First-principles data

compound  space group  method  remark  top optical phonon [cm-1]
GdFe2Si2  I4/mmm  PBEsol  without LO-TO splitting  431